HfNi4Al3 (R-3m), neutral Ni vacancy (next to 5 Al, 3 Hf and 6 Ni), 32-atom cell by vdW-DF3-opt1 => DOS near E_F (about ±0.4 eV) 0.514 states/eV per atom
Sr2Au4InSi3 (#115), neutral v_Au defect (site 1 of 3), 30-atom cell by DFT-PBEsol => DOS near E_F (about ±0.4 eV) 0.404 states/eV per atom